Simulation summary

r2SCAN+rVV10 gives Na2HgIn2I6 in P-1 a magnitude of e²qQ/h at the Hg site of 718 MHz and a Hg NQR frequency ν_NQR (highest line) of 365 MHz.

r2SCAN+rVV10 predicts that CaHgBr2 in R-3m has a magnitude of e²qQ/h at the Hg site of 3.76 MHz and a Hg NQR frequency ν_NQR (highest line) of 1.88 MHz.